CaInBi2 in #123; r2SCAN+rVV10; formation enthalpy: -0.42 eV per atom
K2NaOI in #123; r2SCAN+rVV10; formation enthalpy: -1.43 eV per atom
Y2Mg3Pd2 in C2/m; r²SCAN; formation enthalpy: -0.59 eV per atom
RbNaPb2As2 in #156; r2SCAN+rVV10; formation enthalpy: -0.41 eV per atom